DFT results

* 6-layer stack of BN in Ab Bc Ab Bc Ab Bc stacking, bottom-up stacking notation, uppercase anions: optB86b-vdW (remark: not checked against measurements) V_2 − V_1 (mean electrostatic potential at each layer's atoms, layers numbered from the bottom) 157.0 mV, V_3 − V_2 (mean electrostatic potential at each layer's atoms, layers numbered from the bottom) -133.2 mV, V_4 − V_3 (mean electrostatic potential at each layer's atoms, layers numbered from the bottom) 134.6 mV, V_5 − V_4 (mean electrostatic potential at each layer's atoms, layers numbered from the bottom) -135.6 mV, V_6 − V_5 (mean electrostatic potential at each layer's atoms, layers numbered from the bottom) 112.5 mV
* 4-layer stack of H-MoTe2 in AbA CaC AcA CaC stacking, bottom-up stacking notation, uppercase anions: rev-vdW-DF2 (remark: not checked against measurements) V_2 − V_1 (mean electrostatic potential at each layer's atoms, layers numbered from the bottom) 63.9 mV, V_3 − V_2 (mean electrostatic potential at each layer's atoms, layers numbered from the bottom) 1.8 mV, V_4 − V_3 (mean electrostatic potential at each layer's atoms, layers numbered from the bottom) -9.4 mV
* 4-layer stack of InSe in AbbA CaaC BccB CbbC stacking, bottom-up stacking notation, uppercase anions: optB86b-vdW (remark: not checked against measurements) V_2 − V_1 (mean electrostatic potential at each layer's atoms, layers numbered from the bottom) 27.5 mV, V_3 − V_2 (mean electrostatic potential at each layer's atoms, layers numbered from the bottom) 6.2 mV, V_4 − V_3 (mean electrostatic potential at each layer's atoms, layers numbered from the bottom) -22.0 mV
* stack of α-In2Se3 (fourfold side down), α-In2Se3 (fourfold side down) and α-In2Se3 (fourfold side up) (bottom to top) in AbBcA CaAbC BaCcB stacking, bottom-up stacking notation, uppercase anions: rev-vdW-DF2 with spin-orbit coupling (remark: not checked against measurements; rough, as the gap is nearly or fully closed) V_2 − V_1 (mean electrostatic potential at each layer's atoms, layers numbered from the bottom) -762.4 mV, V_3 − V_2 (mean electrostatic potential at each layer's atoms, layers numbered from the bottom) 60.2 mV
* 5-layer stack of MoS2 in AbA BcB CbC BcB AbA stacking, bottom-up stacking notation, uppercase anions: r²SCAN+rVV10 (remark: not checked against measurements) V_2 − V_1 (mean electrostatic potential at each layer's atoms, layers numbered from the bottom) -47.4 mV, interlayer charge transfer (electrons moving from layer 1 up to layer 2) 1.70 ×10¹² cm⁻², V_3 − V_2 (mean electrostatic potential at each layer's atoms, layers numbered from the bottom) -0.9 mV, interlayer charge transfer (electrons moving from layer 2 up to layer 3) -0.02 ×10¹² cm⁻², V_4 − V_3 (mean electrostatic potential at each layer's atoms, layers numbered from the bottom) 0.9 mV, interlayer charge transfer (electrons moving from layer 3 up to layer 4) 0.02 ×10¹² cm⁻²
* a 3-layer stack of WSe2 in AbA BcB CaC stacking, sites lettered from the bottom, anions in capitals: rev-vdW-DF2 (remark: not checked against measurements) V_2 − V_1 (mean electrostatic potential at each layer's atoms, layers numbered from the bottom) -42.7 mV, V_3 − V_2 (mean electrostatic potential at each layer's atoms, layers numbered from the bottom) -62.0 mV
* 4-layer stack of GaS in AbbA BccB CaaC AbbA stacking, bottom-up stacking notation, uppercase anions: DFT-LDA (remark: not checked against measurements) V_2 − V_1 (mean electrostatic potential at each layer's atoms, layers numbered from the bottom) -17.6 mV, V_3 − V_2 (mean electrostatic potential at each layer's atoms, layers numbered from the bottom) -23.3 mV, V_4 − V_3 (mean electrostatic potential at each layer's atoms, layers numbered from the bottom) -29.2 mV
* a 5-layer stack of WS2 in AbA BcB AbA BaB CbC stacking, sites lettered from the bottom, anions in capitals: r²SCAN+rVV10 (remark: not checked against measurements) V_2 − V_1 (mean electrostatic potential at each layer's atoms, layers numbered from the bottom) -46.1 mV, interlayer charge transfer (electrons moving from layer 1 up to layer 2) 1.66 ×10¹² cm⁻², V_3 − V_2 (mean electrostatic potential at each layer's atoms, layers numbered from the bottom) 54.4 mV, interlayer charge transfer (electrons moving from layer 2 up to layer 3) -1.69 ×10¹² cm⁻², V_4 − V_3 (mean electrostatic potential at each layer's atoms, layers numbered from the bottom) 0.0 mV, interlayer charge transfer (electrons moving from layer 3 up to layer 4) 0.06 ×10¹² cm⁻²
* a 3-layer stack of GaSe in AbbA BaaB AbbA stacking, sites lettered from the bottom, anions in capitals: r²SCAN+rVV10 (remark: not checked against measurements) V_2 − V_1 (mean electrostatic potential at each layer's atoms, layers numbered from the bottom) 7.8 mV, interlayer charge transfer (electrons moving from layer 1 up to layer 2) -0.06 ×10¹² cm⁻², V_3 − V_2 (mean electrostatic potential at each layer's atoms, layers numbered from the bottom) -7.8 mV, interlayer charge transfer (electrons moving from layer 2 up to layer 3) 0.06 ×10¹² cm⁻²
* 5-layer-thick MoSe<sub>2</sub> nanosheet stacked in the order AbA, CaC, AbA, CaC, AbA, bottom-up stacking notation, uppercase anions: DFT-LDA (remark: not checked against measurements) V_2 − V_1 (mean electrostatic potential at each layer's atoms, layers numbered from the bottom) 78.2 mV, V_3 − V_2 (mean electrostatic potential at each layer's atoms, layers numbered from the bottom) -61.8 mV, V_4 − V_3 (mean electrostatic potential at each layer's atoms, layers numbered from the bottom) 61.8 mV, V_5 − V_4 (mean electrostatic potential at each layer's atoms, layers numbered from the bottom) -78.2 mV
* 3-layer stack of WSi2N4 in AbBcBbA BcCaCcB AbBcBbA stacking, bottom-up stacking notation, uppercase anions: r²SCAN+rVV10 (remark: not checked against measurements) V_2 − V_1 (mean electrostatic potential at each layer's atoms, layers numbered from the bottom) 132.3 mV, interlayer charge transfer (electrons moving from layer 1 up to layer 2) -2.70 ×10¹² cm⁻², V_3 − V_2 (mean electrostatic potential at each layer's atoms, layers numbered from the bottom) -132.3 mV, interlayer charge transfer (electrons moving from layer 2 up to layer 3) 2.70 ×10¹² cm⁻²
* stack of α-In2Se3-type Ga2Se3 (fourfold side down), α-In2Se3-type Ga2Se3 (fourfold side up) and α-In2Se3-type Ga2Se3 (fourfold side down) (bottom to top) in AbBcA BcAaB AbBcA stacking, bottom-up stacking notation, uppercase anions: rev-vdW-DF2 (remark: not checked against measurements) V_2 − V_1 (mean electrostatic potential at each layer's atoms, layers numbered from the bottom) 3.0 mV, V_3 − V_2 (mean electrostatic potential at each layer's atoms, layers numbered from the bottom) -13.4 mV
* stack of α-In2Se3-type In2S3 (fourfold side down), α-In2Se3-type In2S3 (fourfold side down) and α-In2Se3-type In2S3 (fourfold side up) (bottom to top) in AbBcA BcCaB CbAaC stacking, bottom-up stacking notation, uppercase anions: rev-vdW-DF2 with spin-orbit coupling (remark: not checked against measurements; rough, as the gap is nearly or fully closed) V_2 − V_1 (mean electrostatic potential at each layer's atoms, layers numbered from the bottom) -1125.2 mV, V_3 − V_2 (mean electrostatic potential at each layer's atoms, layers numbered from the bottom) 96.1 mV